1. Ti-doped Σ9 (221)[1-10] symmetric tilt grain boundary in bcc W, substituting for W 0.3 Å from the boundary plane, one solute atom per 0.90 nm²: r²SCAN (remark: this method missed its lab check) segregation energy relative to a substitutional site in bulk W (negative = favorable segregation) 0.02 eV